DFT results

Within r²SCAN+rVV10, the yttrium oxytelluride (001) surface (I4/mmm) is found to have a surface energy σ of 0.89 J/m^2. Within DFT-r2SCAN, the 6H-TcBaO<sub>3</sub> (10-12) surface (P6<sub>3</sub>/mmc) (remark: perhaps lowered by a distortion) is found to have a surface energy σ of 1.37 J/m^2. Within DFT-r2SCAN, the La<sub>4</sub>O<sub>5</sub>Te (001) surface (I-4m2) is found to have a surface energy σ of 0.70 J/m^2. Within DFT-r2SCAN, the defect pyrochlore TaCsTeO<sub>6</sub> (001) surface (Imma) (remark: may be polar) is found to have a surface energy σ of 1.22 J/m^2. The (10-11) surface of BaPtSb (P-6m2) was studied in DFT-r2SCAN, where its surface energy σ equals 0.64 J/m^2. Within r²SCAN+rVV10, the GaCuAgBS<sub>4</sub> (021) surface (P222<sub>1</sub>) is found to have a surface energy σ of 0.59 J/m^2. Within r²SCAN+rVV10, the Sc<sub>9</sub>Cu<sub>5</sub>Tl<sub>4</sub>S<sub>18</sub> (2-1-16) surface (P31m) (remark: may be polar) is found to have a surface energy σ of 0.66 J/m^2. The (0001) surface of TiNiRh2 (P63/mmc) was studied in DFT-r2SCAN, where its surface energy σ equals 2.22 J/m^2. Within DFT-r2SCAN, the Ti<sub>2</sub>Dy<sub>12</sub>Si<sub>10</sub>O<sub>41</sub> (310) surface (C2/m) is found to have a surface energy σ of 1.17 J/m^2. The (0001) surface of Li4BiNb3O12 (R3) was studied in DFT-r2SCAN, where its surface energy σ equals 0.82 J/m^2. Within DFT-r2SCAN, the In<sub>7</sub>Pd<sub>16</sub>Lu<sub>6</sub> (100) surface (Fm-3m) is found to have a surface energy σ of 1.35 J/m^2. the Al<sub>2</sub>Ni<sub>3</sub>Mg<sub>3</sub> (01-12) surface (R-3m) (spin-restricted) was studied in DFT-r2SCAN, where its surface energy σ equals 1.47 J/m^2.